{"formula": "bare Ru(0001)", "case": "surface Ru atom (bonded to 9 Ru, and to W of the adsorbate; level with the adsorbate-free surface's top heavy atom) beside reacted W(NtBu)2(NMe2)2 (split into C10H24N3W (on Ru) and C2H6N (on Ru)), coverage 0.63 per nm²", "xc": "r²SCAN+rVV10", "remark": "other products may be lower", "smallest bond length d(Ru–Ru) [angstrom]": 2.58, "max. Ru-Ru bond distance [angstrom]": 2.81, "substrate–adsorbate bond distance d(Ru–W) [angstrom]": 2.53}